CuCd3AlTe5 (space group C2221) by r2SCAN+rVV10 => ionisation energy of a hydrogen-like donor 13.9 meV, donor Bohr radius 49.1 Å, static permittivity εs in the screened Coulomb potential of a point charge 10.5